According to r²SCAN, Ca3YAs3 (P2_13, no. 198) (at 300 kelvin) has a lattice contribution to the thermal conductivity of 2.2 W/m-K, a κ_L (isotopically pure) of 2.2 W/m-K, a lattice thermal conductivity including grain-boundary scattering (100 nm grains) of 1.9 W/m-K, a thermal diffusivity due to phonons of 1.4 mm²/s, a volumetric specific heat at constant volume of 1.58 MJ/(m³ K) and an anharmonic linewidth/frequency (heat-capacity-weighted, %) of 1.3.

According to r²SCAN, BaSnTeO6 (P312) (at 600 K) has a lattice contribution to the thermal conductivity parallel to a of 3.9 W/m-K, a phonon thermal conductivity along b of 3.9 W/m-K and a c-axis phonon thermal conductivity k_ph of 2.0 W/m-K.

According to r²SCAN, Sr3V2H2O5 (Immm, no. 71) (at 300 kelvin) has a lattice contribution to the thermal conductivity of 8.0 W/m-K, a κ_L (isotopically pure) of 8.0 W/m-K, a lattice thermal conductivity including grain-boundary scattering (100 nm grains) of 4.9 W/m-K, a thermal diffusivity due to phonons of 3.2 mm²/s, a volumetric specific heat at constant volume of 2.48 MJ/(m³ K) and an anharmonic linewidth/frequency (heat-capacity-weighted, %) of 1.8.

According to r²SCAN, half-Heusler ZrCoSb (at 600 kelvin) has a lattice contribution to the thermal conductivity of 13 W/m-K, a κ_L (isotopically pure) of 13 W/m-K, a lattice thermal conductivity including grain-boundary scattering (100 nm grains) of 9.7 W/m-K, a thermal diffusivity due to phonons of 5.7 mm²/s, a volumetric specific heat at constant volume of 2.19 MJ/(m³ K) and an anharmonic linewidth/frequency (heat-capacity-weighted, %) of 0.96.

According to r2SCAN+rVV10, Rb3Ce2YTe6 (C2/m) (at 600 K) has a lattice contribution to the thermal conductivity of 1.2 W/m-K, a κ_L (isotopically pure) of 1.2 W/m-K, a lattice thermal conductivity including grain-boundary scattering (100 nm grains) of 1.0 W/m-K, a thermal diffusivity due to phonons of 1.1 mm²/s, a volumetric specific heat at constant volume of 1.06 MJ/(m³ K) and an anharmonic linewidth/frequency (heat-capacity-weighted, %) of 3.5.

At the r²SCAN level, Ba4InTaO8 (Cmmm, no. 65) (at 300 kelvin) shows a lattice contribution to the thermal conductivity of 3.2 W/m-K, a κ_L (isotopically pure) of 3.3 W/m-K, a lattice thermal conductivity including grain-boundary scattering (100 nm grains) of 2.4 W/m-K, a thermal diffusivity due to phonons of 1.5 mm²/s, a volumetric specific heat at constant volume of 2.14 MJ/(m³ K) and an anharmonic linewidth/frequency (heat-capacity-weighted, %) of 3.3.

At the r²SCAN level, NdHO (P4/nmm) (at 600 K) shows a lattice contribution to the thermal conductivity parallel to a of 6.4 W/m-K, a phonon thermal conductivity along b of 6.4 W/m-K and a c-axis phonon thermal conductivity k_ph of 5.5 W/m-K.

According to r²SCAN, K2Li14Zr3O14 (Immm, no. 71) (at 300 kelvin) has a lattice contribution to the thermal conductivity parallel to a of 2.9 W/m-K, a phonon thermal conductivity along b of 2.8 W/m-K and a c-axis phonon thermal conductivity k_ph of 2.4 W/m-K.

At the r²SCAN level, β-hafnium molybdate (C2/c, no. 15) (at 600 kelvin) shows a lattice contribution to the thermal conductivity parallel to a of 1.6 W/m-K, a phonon thermal conductivity along b of 1.3 W/m-K and a c-axis phonon thermal conductivity k_ph of 1.6 W/m-K.

At the r2SCAN+rVV10 level, SrCa3Se4 (Cmmm, no. 65) (at 600 kelvin) shows a lattice contribution to the thermal conductivity parallel to a of 4.7 W/m-K, a phonon thermal conductivity along b of 4.2 W/m-K and a c-axis phonon thermal conductivity k_ph of 5.1 W/m-K.

At the r2SCAN+U level, Cu2NiSiO5 (C2/m) (at 600 K) shows a lattice contribution to the thermal conductivity of 2.6 W/m-K, a κ_L (isotopically pure) of 2.6 W/m-K, a lattice thermal conductivity including grain-boundary scattering (100 nm grains) of 2.1 W/m-K, a thermal diffusivity due to phonons of 0.77 mm²/s, a volumetric specific heat at constant volume of 3.34 MJ/(m³ K) and an anharmonic linewidth/frequency (heat-capacity-weighted, %) of 5.9.

At the r²SCAN level, Lu3BiO3 (C2/m, no. 12) (at 300 kelvin) shows a lattice contribution to the thermal conductivity parallel to a of 1.2 W/m-K, a phonon thermal conductivity along b of 1.7 W/m-K and a c-axis phonon thermal conductivity k_ph of 1.0 W/m-K.

According to r2SCAN+rVV10, CoTaTe2 (P3m1, no. 156) (at 600 kelvin) has a lattice contribution to the thermal conductivity parallel to a of 9.7 W/m-K, a phonon thermal conductivity along b of 9.7 W/m-K and a c-axis phonon thermal conductivity k_ph of 1.2 W/m-K.

According to r²SCAN, TiV2Se4 (C2/m) (at 600 K) has a lattice contribution to the thermal conductivity of 2.9 W/m-K, a κ_L (isotopically pure) of 2.9 W/m-K, a lattice thermal conductivity including grain-boundary scattering (100 nm grains) of 2.3 W/m-K, a thermal diffusivity due to phonons of 1.4 mm²/s, a volumetric specific heat at constant volume of 2.06 MJ/(m³ K) and an anharmonic linewidth/frequency (heat-capacity-weighted, %) of 2.7.

At the r²SCAN level, Al2SnO4F2 (Pnma, no. 62) (at 600 kelvin) shows a lattice contribution to the thermal conductivity parallel to a of 4.1 W/m-K, a phonon thermal conductivity along b of 4.7 W/m-K and a c-axis phonon thermal conductivity k_ph of 3.9 W/m-K.

At the r²SCAN level, Sr2HoRuO6 (P21/c) (at 600 K) shows a lattice contribution to the thermal conductivity parallel to a of 1.8 W/m-K, a phonon thermal conductivity along b of 1.8 W/m-K and a c-axis phonon thermal conductivity k_ph of 1.8 W/m-K.

At the r²SCAN level, Sr2AlO3F (P4/nmm, no. 129) (at 300 kelvin) shows a lattice contribution to the thermal conductivity parallel to a of 8.6 W/m-K, a phonon thermal conductivity along b of 8.6 W/m-K and a c-axis phonon thermal conductivity k_ph of 2.9 W/m-K.

At the r²SCAN level, HfZr2Ni4Sb4 (I-42m, no. 121) (at 300 kelvin) shows a lattice contribution to the thermal conductivity parallel to a of 7.8 W/m-K, a phonon thermal conductivity along b of 7.8 W/m-K and a c-axis phonon thermal conductivity k_ph of 8.0 W/m-K.

According to r2SCAN+rVV10, NaSnP (P6_3mc, no. 186) (at 600 kelvin) has a lattice contribution to the thermal conductivity parallel to a of 2.3 W/m-K, a phonon thermal conductivity along b of 2.3 W/m-K and a c-axis phonon thermal conductivity k_ph of 0.77 W/m-K.

According to r²SCAN, BaTa2O6 (P-31m) (at 300 K) has a lattice contribution to the thermal conductivity of 3.3 W/m-K, a κ_L (isotopically pure) of 3.3 W/m-K, a lattice thermal conductivity including grain-boundary scattering (100 nm grains) of 2.7 W/m-K, a thermal diffusivity due to phonons of 1.6 mm²/s, a volumetric specific heat at constant volume of 2.02 MJ/(m³ K) and an anharmonic linewidth/frequency (heat-capacity-weighted, %) of 2.9.

According to r2SCAN+rVV10, SrGaAs (Pnma, no. 62) (at 600 kelvin) (remark: metallic, and in good metals electrons carry most of the heat; the lattice part leaves out scattering by electrons, so may be too high) has a lattice contribution to the thermal conductivity parallel to a of 1.4 W/m-K, a phonon thermal conductivity along b of 2.1 W/m-K and a c-axis phonon thermal conductivity k_ph of 1.2 W/m-K.

At the r²SCAN level, gallium monoxide (GaO) (Immm, no. 71) (at 300 kelvin) shows a lattice contribution to the thermal conductivity parallel to a of 14 W/m-K, a phonon thermal conductivity along b of 15 W/m-K and a c-axis phonon thermal conductivity k_ph of 15 W/m-K.

According to r2SCAN+rVV10, Ag2InGaTe4 (I-4, no. 82) (at 300 kelvin) has a lattice contribution to the thermal conductivity of 1.5 W/m-K, a κ_L (isotopically pure) of 1.5 W/m-K, a lattice thermal conductivity including grain-boundary scattering (100 nm grains) of 0.88 W/m-K, a thermal diffusivity due to phonons of 1.2 mm²/s, a volumetric specific heat at constant volume of 1.27 MJ/(m³ K) and an anharmonic linewidth/frequency (heat-capacity-weighted, %) of 4.3.

According to r²SCAN, Mg2Pt3O8 (C2/m, no. 12) (at 300 kelvin) has a lattice contribution to the thermal conductivity parallel to a of 12 W/m-K, a phonon thermal conductivity along b of 33 W/m-K and a c-axis phonon thermal conductivity k_ph of 42 W/m-K.